{"formula": "gas-phase reaction CoCl2 + CH3CH(CH3)OH → Co(CH3CH(CH3)O)Cl + HCl", "xc": "collision-limit rate theory on ωB97M-V//ωB97X-D3(BJ)", "remark": "this method missed its lab check on rates; no saddle was found, and the real rate may be far lower", "decadic logarithm of an upper limit on the reaction rate constant in cm³ per molecule per second at 100 °C in the high-pressure limit": -17.8, "decadic logarithm of an upper limit on the reaction rate constant in cm³ per molecule per second at 200 °C in the high-pressure limit": -16.1, "decadic logarithm of an upper limit on the reaction rate constant in cm³ per molecule per second at 300 °C in the high-pressure limit": -15.0, "decadic logarithm of an upper limit on the reaction rate constant in cm³ per molecule per second at 400 °C in the high-pressure limit": -14.2}
{"formula": "gas-phase ligand exchange MoO2F2 + Al(N(CH3)2)3 → MoO2(N(CH3)2)F + Al(N(CH3)2)2F", "xc": "collision theory for hard spheres 5 Å across", "remark": "not checked against measurements; no saddle was found, and the real rate may be far lower; the pair may be trapped as a complex", "decadic logarithm of an upper limit on the reaction rate constant in cm³ per molecule per second at 100 °C in the high-pressure limit": -9.6, "decadic logarithm of an upper limit on the reaction rate constant in cm³ per molecule per second at 200 °C in the high-pressure limit": -9.6, "decadic logarithm of an upper limit on the reaction rate constant in cm³ per molecule per second at 300 °C in the high-pressure limit": -9.5, "decadic logarithm of an upper limit on the reaction rate constant in cm³ per molecule per second at 400 °C in the high-pressure limit": -9.5}
{"formula": "gas-phase protolysis Cu(acac)2 + CH3CH(CH3)OH → Cu(CH3CH(CH3)O)(acac) + Hacac", "case": "Hacac: acetylacetone (enol), acac: acetylacetonate", "xc": "collision-limit rate theory on ωB97M-V//ωB97X-D3(BJ)", "remark": "this method missed its lab check on rates; no saddle was found, and the real rate may be far lower", "decadic logarithm of an upper limit on the reaction rate constant in cm³ per molecule per second at 100 °C in the high-pressure limit": -22.2, "decadic logarithm of an upper limit on the reaction rate constant in cm³ per molecule per second at 200 °C in the high-pressure limit": -19.3, "decadic logarithm of an upper limit on the reaction rate constant in cm³ per molecule per second at 300 °C in the high-pressure limit": -17.4, "decadic logarithm of an upper limit on the reaction rate constant in cm³ per molecule per second at 400 °C in the high-pressure limit": -16.0}